First-principles data

When interstitial titanium in beta-Si3N4 in P6_3/m, hexagonal (charge +1, spin 3/2, about S6 symmetry, nucleus: N with 3 Si at 1.71 to 1.73 Å, 4.46 Å from the atom with the most spin, mean of 6 alike) is calculated with DFT-HSE06, the isotropic ¹⁴N hyperfine coupling a is 0.49 MHz, the axial ¹⁴N hyperfine coupling b (A∥ = a + 2b) is 0.10 MHz, the quadrupole coupling eQVzz/h of ¹⁴N is -2.38 MHz, the field-gradient asymmetry η is 0.03, the net spin on the atom (in its Voronoi cell) is 0.002 electrons and the net p spin on the atom (in its PAW sphere) is 0.001 electrons.